Calculated properties

r2SCAN+rVV10 gives Cs2KRhF6 (Fm-3m) a magnetic moment of 0.0 μB/atom. r2SCAN+D4 gives Li₂P₂S₆ (C2/m, no. 12) a magnetic moment of 0.0 μB/atom.